First-principles data

Task: estimate the r²SCAN result for a (115)-oriented surface of VNi15Sn4 in P4/mmm (NM calculation).
Answer: WF 4.83 eV

Task: estimate the r²SCAN result for a (10-10)-oriented surface of ordered Hf0.25Zr0.75 in P6/mmm.
Answer: WF 3.69 eV

Task: estimate the r²SCAN result for a (010)-oriented surface of Sr3Ag2In3 in Cmcm.
Answer: WF 2.42 eV

Q: What does r²SCAN give for a (105)-oriented surface of TmCo2Ge2 in I4/mmm?
A: The WF is 4.07 eV.

Q: What does r²SCAN give for a (0001)-oriented surface of Rb6PdGe2 in R-3m?
A: The WF is 1.94 eV.

Q: What does r²SCAN give for a (10-10)-oriented surface of Zr5RuSb3 in P63/mcm?
A: The WF is 4.30 eV.

Q: What does r2SCAN+rVV10 give for a (10-13)-oriented surface of La2EuO3 in P-3m1?
A: The WF is 2.74 eV.

Q: What does r2SCAN+rVV10 give for a (130)-oriented surface of InTe2 in Cmcm?
A: The WF is 5.25 eV.